First-principles data

PBE run on BaTiSe3 (No. 38) (remark: doubtful) finished: density of states N(E) averaged over approximately EF ± 0.2 eV = 0.086 states/eV per atom
PBEsol run on Zr2Ti2CrN5 (No. 71), +3% uniaxial deformation along [100] finished: density of states N(E) averaged over approximately EF ± 0.2 eV = 0.407 states/eV per atom, spin polarization near EF = 5.72 %, maximum spin magnetic moment on a single atom = 2.498 Bohr magnetons, strain energy per atom = 11.12 meV/atom, σ (uniaxial, tension positive) = 11.54 GPa
LDA run on cubic NbN finished: density of states N(E) averaged over approximately EF ± 0.2 eV = 0.471 states/eV per atom
PBE run on CoRuSi2 (No. 99), pressurized to 3 GPa finished: density of states N(E) averaged over approximately EF ± 0.2 eV = 0.608 states/eV per atom, average Fermi velocity = 2.758 10⁵ m/s
PW91 run on W4Ta3 (No. 12) finished: density of states N(E) averaged over approximately EF ± 0.2 eV = 0.532 states/eV per atom
LDA run on PdNiGe2 (No. 11), constrained to the PdNiSi2 lattice finished: density of states N(E) averaged over approximately EF ± 0.2 eV = 0.296 states/eV per atom
PBE run on WMo (No. 146), +1% uniaxial deformation along [1-100] finished: density of states N(E) averaged over approximately EF ± 0.2 eV = 0.425 states/eV per atom, strain energy per atom = 1.188 meV/atom, σ (uniaxial, tension positive) = 2.662 GPa
PBE run on Co2Ni2As3P (No. 25), pressurized to 10 GPa finished: density of states N(E) averaged over approximately EF ± 0.2 eV = 0.575 states/eV per atom
LDA run on Ag3Cu3Sn2 (No. 25), (001) biaxial strain, ε = -0.75% finished: density of states N(E) averaged over approximately EF ± 0.2 eV = 0.270 states/eV per atom
LDA run on ZnCd2SnO5 (No. 156) (remark: doubtful) finished: density of states N(E) averaged over approximately EF ± 0.2 eV = 0.209 states/eV per atom
optB88-vdW run on CdSnTe2 (P-6m2) finished: density of states N(E) averaged over approximately EF ± 0.2 eV = 0.342 states/eV per atom
PBE run on CoAuAl3 (No. 156), +2% uniaxial deformation along [0001] finished: density of states N(E) averaged over approximately EF ± 0.2 eV = 0.226 states/eV per atom